{"formula": "ZrTi₂Ge", "sg": "Cmcm, No. 63", "case": "Heᵢ defect", "xc": "r2SCAN meta-GGA", "E_bind (single He interstitial) [eV]": -2.54, "volume change on inserting one He atom [Å3]": 5.1, "Δμ_tot of the cell upon incorporation of a single He atom [μ_B]": 0.02}
{"formula": "V₃W₃Si₂", "sg": "R32, No. 155", "case": "Heᵢ defect", "xc": "r2SCAN meta-GGA", "E_bind (single He interstitial) [eV]": -4.27, "volume change on inserting one He atom [Å3]": 5.4, "Δμ_tot of the cell upon incorporation of a single He atom [μ_B]": 0.00}
{"formula": "V₇W₃Si₆", "sg": "P6̄2m, No. 189", "case": "Heᵢ defect", "xc": "r2SCAN meta-GGA", "E_bind (single He interstitial) [eV]": -2.26, "volume change on inserting one He atom [Å3]": 3.2, "Δμ_tot of the cell upon incorporation of a single He atom [μ_B]": 0.00}
{"formula": "Nb3V2Si3", "sg": "P63/mcm", "case": "interstitial He", "xc": "r2SCAN meta-GGA", "E_bind (single He interstitial) [eV]": -2.48, "volume change on inserting one He atom [Å3]": 4.4, "Δμ_tot of the cell upon incorporation of a single He atom [μ_B]": 0.00}
{"formula": "A15 V₃Si", "sg": "Pm3̄n, No. 223", "case": "Heᵢ defect", "xc": "r2SCAN meta-GGA", "E_bind (single He interstitial) [eV]": -3.66, "volume change on inserting one He atom [Å3]": 4.9, "Δμ_tot of the cell upon incorporation of a single He atom [μ_B]": -2.89}
{"formula": "Y₂Al₅C₅", "sg": "R3m, No. 160", "case": "Heᵢ defect", "xc": "r2SCAN meta-GGA", "E_bind (single He interstitial) [eV]": -2.11, "volume change on inserting one He atom [Å3]": 3.7, "Δμ_tot of the cell upon incorporation of a single He atom [μ_B]": 0.00}
{"formula": "Ti₈C₅", "sg": "R3̄m, No. 166", "case": "Heᵢ defect", "xc": "r2SCAN meta-GGA", "E_bind (single He interstitial) [eV]": -2.54, "volume change on inserting one He atom [Å3]": 4.2, "Δμ_tot of the cell upon incorporation of a single He atom [μ_B]": 0.00}
{"formula": "Ti₄Al₂CN", "sg": "P3̄m1, No. 164", "case": "Heᵢ defect", "xc": "r2SCAN meta-GGA", "E_bind (single He interstitial) [eV]": -3.09, "volume change on inserting one He atom [Å3]": 4.5, "Δμ_tot of the cell upon incorporation of a single He atom [μ_B]": 0.00}
{"formula": "YZr₃N₅", "sg": "Cm, No. 8", "case": "Heᵢ defect", "xc": "r2SCAN meta-GGA", "E_bind (single He interstitial) [eV]": -0.62, "volume change on inserting one He atom [Å3]": 1.7, "Δμ_tot of the cell upon incorporation of a single He atom [μ_B]": 0.00}
{"formula": "Zr₃AlC₂ MAX phase", "case": "Heᵢ defect", "xc": "r2SCAN meta-GGA", "E_bind (single He interstitial) [eV]": -1.04, "volume change on inserting one He atom [Å3]": 3.2, "Δμ_tot of the cell upon incorporation of a single He atom [μ_B]": 0.00}
{"formula": "Y₄Ti₃WSi₄", "sg": "P4̄2m, No. 111", "case": "Heᵢ defect", "xc": "r2SCAN meta-GGA", "E_bind (single He interstitial) [eV]": -1.20, "volume change on inserting one He atom [Å3]": 4.2, "Δμ_tot of the cell upon incorporation of a single He atom [μ_B]": -0.12}
{"formula": "ZrNiSi", "sg": "F4̄3m, No. 216", "case": "Heᵢ defect", "xc": "r2SCAN meta-GGA", "E_bind (single He interstitial) [eV]": -1.72, "volume change on inserting one He atom [Å3]": 3.6, "Δμ_tot of the cell upon incorporation of a single He atom [μ_B]": 0.00}
{"formula": "Ti5(CN2)N5", "sg": "Pmmm", "case": "interstitial He", "xc": "r2SCAN meta-GGA", "E_bind (single He interstitial) [eV]": -0.12, "volume change on inserting one He atom [Å3]": 0.4, "Δμ_tot of the cell upon incorporation of a single He atom [μ_B]": -0.01}
{"formula": "La₃V₂N₆", "sg": "I4/mmm, No. 139", "case": "Heᵢ defect", "xc": "r2SCAN meta-GGA", "E_bind (single He interstitial) [eV]": -1.19, "volume change on inserting one He atom [Å3]": 4.0, "Δμ_tot of the cell upon incorporation of a single He atom [μ_B]": 0.00}
{"formula": "Nb₅Ga₃", "sg": "I4/mcm, No. 140", "case": "Heᵢ defect", "xc": "r2SCAN meta-GGA", "E_bind (single He interstitial) [eV]": -3.38, "volume change on inserting one He atom [Å3]": 7.1, "Δμ_tot of the cell upon incorporation of a single He atom [μ_B]": 0.00}
{"formula": "Nb₄VSn₂Si", "sg": "I4/mcm, No. 140", "case": "Heᵢ defect", "xc": "DFT (PBEsol)", "E_bind (single He interstitial) [eV]": -2.89, "volume change on inserting one He atom [Å3]": 6.5, "Δμ_tot of the cell upon incorporation of a single He atom [μ_B]": 0.00}